Computed values

Formula; Case; Theory; Remark; Result
(101) surface of α-cristobalite SiO2 with 4.9 Q³ silanols/nm²; "band of the Si-O stretch of OH bonded to Si (mixed with the motion of the slab's own bonds; 2 modes per cell) at the reacting site after the step O-MoCl4* + SiH4 → O-MoHCl3* + SiH3Cl (earlier: MoCl5 binds at O-H and loses Cl as HCl), 1.6 nm² cell"; rev-vdW-DF2; the product may have lower forms; mean bond distance of the stretching bonds 1.635 Å
clean 2×1-reconstructed Si(001) surface; band of the symmetric Si-Cl stretch of Cl bonded to Si (one mode per cell) at the reacting site after the step SiH2Cl2(g) → SiHCl2* + H* (at the two atoms of one dimer (bare Si and bare C)), 2.4 nm² cell; r2SCAN+rVV10; the product may have lower forms; "mean bond distance of the stretching bonds 2.052 Å; Cartesian force constant of the bonded pair projected onto the bond axis 13.9 eV/Å²"